Computed values

Formula	Symmetry	Method	450 nm reflectance [%]	550 nm reflectance [%]	633 nm reflectance [%]	650 nm reflectance [%]
Sr2Ga5Ge	No. 63	DFT-r2SCAN	60	56	55	55